Q: What does DFT (LDA) give for rhombohedral Zr₃Nb₃Pt₂ [R32] (remark: doubtful: it includes the strain energy of another functional's geometry)?
A: The formation energy per atom is -0.51 eV/atom.

Q: What does DFT-PBEsol give for tetragonal LaNiAgSi₂ [P4/nmm] (remark: without LO-TO splitting)?
A: The highest optical phonon frequency at Γ is 336 cm⁻¹.

Task: estimate the DFT-HSE06 result for a neutral vacancy on the platinum sublattice (V_Pt) (site 2 of 3) in monoclinic Pt₂AgSe₄ [P2/m] (28 atoms/cell).
Answer: theoretical widest gap in the density of states around EF 0.363 eV and theoretical energy of the lowest unoccupied state relative to the highest occupied state 0.000 eV

Task: estimate the TASK result for a (110) slab of tetragonal PdCuZnAl [P4mm] (12.9 Å thin film) (remark: doubtful).
Answer: D(E) averaged from about 0.2 eV below to about 0.2 eV above EF 0.276 states/eV per atom

Q: What does LAK give for a neutral vacancy on the zinc sublattice (V_Zn) (site 1 of 2) in monoclinic ordered Cd₀.₄Hg₀.₂Zn₀.₄Te [Cm] (30-atom supercell, elemental reference states) (remark: doubtful: it includes the strain energy of another functional's geometry)?
A: The E_f is 2.38 eV.

Q: What does DFT-PBEsol give for a tungsten dopant on a niobium site (W_Nb) in tetragonal KNaEuNbO₅ [P4/nmm] (substituted fraction x = 1/4)?
A: The unit cell dimension a is 5.684 Å, the lattice parameter c is 8.166 Å, the average nearest-neighbor distance at the 5-coordinate dopant site is 1.863 Å and the volumetric strain based on volume per atom is 0.556 %.

Task: estimate the DFT-r2SCAN result for Ca2IrSn8 [P4/mmm].
Answer: unit cell dimension a 4.703 Å and lattice parameter c 12.51 Å

Q: What does DFT-r2SCAN give for a (001) slab of orthorhombic TiVGe [Pnma] (8.0 Å thin film)?
A: The D(E) averaged from about 0.2 eV below to about 0.2 eV above EF is 0.880 states/eV per atom.

Q: What does WC give for rhombohedral ScInMn₂O₆ [R3]?
A: The theoretical widest gap in the density of states around EF is 0.760 eV and the theoretical energy of the lowest unoccupied state relative to the highest occupied state is 0.256 eV.

Q: What does DD-r2SCANH give for a phosphorus dopant on an oxygen site (P_O) in rhombohedral lithium metaniobate [R3c] (substituted fraction x = 1/24)?
A: The theoretical energy of the lowest unoccupied state relative to the highest occupied state is 2.532 eV, the total magnetic moment per cell is 1 μB and the highest spin magnetic moment among all atomic sites is 0.461 μB.

Q: What does TM give for an antimony dopant on a selenium site (Sb_Se) in triclinic HgAl₂SeTe₃ [P1] (substituted fraction x = 1/5)?
A: The total magnetic moment per cell is 0.998 μB and the highest spin magnetic moment among all atomic sites is 0.275 μB.

Task: estimate the DFT-r2SCAN result for a (10-10) slab of trigonal Sr₂RhGa₆ [P-3m1] (10.4 Å thin film).
Answer: work function φ 2.71 eV